Calculated properties

| formula | system | method | remark | result |
|---|---|---|---|---|
| amorphous In-Ga-Zn oxide (In:Ga:Zn = 1:3:2) | O atom (of a hydroxyl; neighbours Ga at 1.95 Å (which has 5 O), Ga at 1.99 Å (5 O); H at 0.974 Å; 0.97 Å from the defect) at interstitial H (charge +1; as a hydroxyl; nearest metals Ga at 2.5 Å, Ga at 2.5 Å, Ga at 3.3 Å, Zn at 3.4 Å and Ga at 3.5 Å) | r2SCAN | such values missed their lab check; a learned potential made the glass | ¹⁷O quadrupole coupling constant (C_Q) 8.57 MHz; EFG asymmetry parameter η 0.57 |
| a-InGaO (In:Ga = 1:2) | O atom (neighbours Ga at 1.91 Å (which has 4 O), Ga at 1.93 Å (5 O), In at 2.05 Å (5 O); 1.44 Å from the defect) at an O vacancy (charge +2; the missing O was bonded to 1 In and 2 Ga; nearest metals Ga at 1.7 Å, Ga at 2.0 Å, In at 2.5 Å, Ga at 3.0 Å and Ga at 3.0 Å) | LAK on r2SCAN geometries | such values missed their lab check; a learned potential made the glass | ¹⁷O quadrupole coupling constant (C_Q) 5.66 MHz; EFG asymmetry parameter η 0.65 |
| non-crystalline In–Ga–Zn oxide with [In]:[Ga]:[Zn] = 2:1:3 | O atom (bonded to 4 In; 3.71 Å from the defect) at interstitial H (charge -1; as a hydroxyl; nearest metals In at 2.3 Å, In at 2.5 Å, Zn at 2.5 Å, Zn at 2.6 Å and Zn at 2.7 Å) | LAK on r2SCAN geometries | such values missed their lab check; a learned potential made the glass; metals trap two of the electrons, and in HSE06 such forms are almost never as stable as charge +1 | ¹⁷O quadrupole coupling constant (C_Q) -1.26 MHz |
| a-InZnO (In:Zn = 1:2) | O atom (bonded to 1 In and 3 Zn; 3.31 Å from the defect) at interstitial H (charge -1; as a hydroxyl; nearest metals Zn at 2.3 Å, Zn at 2.5 Å, In at 2.6 Å, In at 2.6 Å and In at 2.8 Å) | r2SCAN | such values missed their lab check; a learned potential made the glass; it may ionize in a larger cell; metals trap two of the electrons, and in HSE06 such forms are almost never as stable as charge +1; includes a lasting rearrangement of the glass | ¹⁷O quadrupole coupling constant (C_Q) 1.59 MHz; EFG asymmetry parameter η 0.79 |
| amorphous In-Ga oxide (In:Ga = 1:5) | O atom (bonded to 3 Ga; 2.79 Å from the defect) at an O vacancy (charge +2; the missing O was bonded to 2 Ga; nearest metals Ga at 2.7 Å, Ga at 2.7 Å, Ga at 2.9 Å, Ga at 2.9 Å and Ga at 3.4 Å) | r2SCAN | such values missed their lab check; a learned potential made the glass; includes a lasting rearrangement of the glass | ¹⁷O quadrupole coupling constant (C_Q) 5.90 MHz; EFG asymmetry parameter η 0.53 |
| non-crystalline In–Ga–Zn oxide with [In]:[Ga]:[Zn] = 1:2:1 | O atom (bonded to 2 Ga and 1 Zn; 3.17 Å from the defect) at an O vacancy with one H 3.5 Å away (charge -1; as H on metal; the missing O was bonded to 1 In and 2 Ga; the metals nearest to the vacant site are In at 1.5 Å, Ga at 1.7 Å, In at 2.6 Å, Ga at 2.9 Å and Ga at 3.2 Å) | LAK on r2SCAN geometries | such values missed their lab check; a learned potential made the glass; metals trap two of the electrons, and in HSE06 such forms are almost never as stable as charge +1 | ¹⁷O quadrupole coupling constant (C_Q) 3.43 MHz |
| a-GaZnO (Ga:Zn = 1:1) | O atom (bonded to 1 Ga and 2 Zn; 3.39 Å from the defect) at interstitial H (charge +1; as a hydroxyl; nearest metals Ga at 2.4 Å, Zn at 2.6 Å, Ga at 3.2 Å, Zn at 3.4 Å and Zn at 3.6 Å) | r2SCAN | such values missed their lab check; a learned potential made the glass; includes a lasting rearrangement of the glass | ¹⁷O quadrupole coupling constant (C_Q) 3.96 MHz; EFG asymmetry parameter η 0.85 |
| a-InGaO (In:Ga = 2:1) | O atom (bonded to 4 In; 3.99 Å from the defect) at interstitial H (charge -1; as H on metal; nearest metals Ga at 1.6 Å, In at 2.1 Å, In at 2.6 Å, In at 3.2 Å and In at 3.5 Å) | r2SCAN | such values missed their lab check; a learned potential made the glass; usually not the lowest form at this charge | ¹⁷O quadrupole coupling constant (C_Q) 4.35 MHz; EFG asymmetry parameter η 0.30 |
| non-crystalline In–Ga–Zn oxide with [In]:[Ga]:[Zn] = 10:1:1 | O atom (bonded to 2 In and 2 Zn; to 3 In and 1 Zn without the defect; 3.34 Å from the defect) at an O vacancy (charge 0; the missing O was bonded to 4 In; nearest metals In at 1.8 Å, In at 2.0 Å, In at 2.4 Å, In at 2.7 Å and In at 3.9 Å) | r2SCAN | such values missed their lab check; a learned potential made the glass | ¹⁷O quadrupole coupling constant (C_Q) -2.59 MHz; EFG asymmetry parameter η 0.17 |
| a-GaZnO (Ga:Zn = 5:1) | O atom (neighbours Ga at 1.87 Å (which has 4 O), Ga at 1.96 Å (5 O), Ga at 2.00 Å (4 O), Ga at 2.25 Å (5 O); 2.92 Å from the defect) at an O vacancy (charge +2; the missing O was bonded to 3 Ga; nearest metals Ga at 2.3 Å, Ga at 2.3 Å, Ga at 2.9 Å, Ga at 3.0 Å and Zn at 3.3 Å) | HSE06 on r2SCAN geometries | such values missed their lab check; a learned potential made the glass; includes a lasting rearrangement of the glass | ¹⁷O quadrupole coupling constant (C_Q) 3.29 MHz; EFG asymmetry parameter η 0.39 |
| a-GaZnO (Ga:Zn = 1:5) | O atom (bonded to 4 Zn; 3.96 Å from the defect) at an O vacancy (charge 0; the missing O was bonded to 5 Zn; nearest metals Zn at 1.9 Å, Zn at 2.0 Å, Zn at 2.1 Å, Zn at 2.4 Å and Zn at 2.6 Å) | HSE06 on r2SCAN geometries | such values missed their lab check; a learned potential made the glass | ¹⁷O quadrupole coupling constant (C_Q) -2.22 MHz |
| a-InGaO (In:Ga = 3:1) | O atom (bonded to 2 In and 2 Ga; 3.22 Å from the defect) at an O vacancy (charge +2; the missing O was bonded to 2 In and 2 Ga; nearest metals Ga at 2.2 Å, Ga at 2.3 Å, In at 2.3 Å, In at 2.4 Å and Ga at 3.6 Å) | LAK on r2SCAN geometries | such values missed their lab check; a learned potential made the glass | ¹⁷O quadrupole coupling constant (C_Q) 3.02 MHz |
| non-crystalline In–Ga–Zn oxide with [In]:[Ga]:[Zn] = 3:2:1 | O atom (bonded to 3 In; 3.22 Å from the defect) at an O vacancy (charge 0; the missing O was bonded to 3 In and 1 Ga; nearest metals In at 1.9 Å, In at 2.1 Å, In at 2.4 Å, Ga at 2.4 Å and Ga at 3.7 Å) | LAK on r2SCAN geometries | such values missed their lab check; a learned potential made the glass; it may ionize in a larger cell | ¹⁷O quadrupole coupling constant (C_Q) 4.08 MHz |
| non-crystalline In–Ga–Zn oxide with [In]:[Ga]:[Zn] = 1:4:1 | O atom (bonded to 1 In and 2 Ga; 3.70 Å from the defect) at interstitial H (charge -1; as H on metal; nearest metals Ga at 1.7 Å, Ga at 1.8 Å, Ga at 2.7 Å, Ga at 2.9 Å and Zn at 3.2 Å) | HSE06 on r2SCAN geometries | such values missed their lab check; a learned potential made the glass; usually not the lowest form at this charge | ¹⁷O quadrupole coupling constant (C_Q) 6.13 MHz |
| a-GaZnO (Ga:Zn = 2:1) | O atom (bonded to 2 Ga and 2 Zn at 1.94 to 2.04 Å), pristine, quenched model 8 | LAK on r2SCAN geometries | such values missed their lab check; a learned potential made the glass | ¹⁷O quadrupole coupling constant (C_Q) -2.12 MHz |
| a-InZnO (In:Zn = 5:1) | O atom (bonded to 3 In and 1 Zn; 3.70 Å from the defect) at an O vacancy (charge +2; the missing O was bonded to 2 In and 1 Zn; nearest metals Zn at 2.1 Å, In at 2.5 Å, In at 2.5 Å, Zn at 2.6 Å and In at 3.4 Å) | r2SCAN | such values missed their lab check; a learned potential made the glass | ¹⁷O quadrupole coupling constant (C_Q) 2.78 MHz; EFG asymmetry parameter η 0.27 |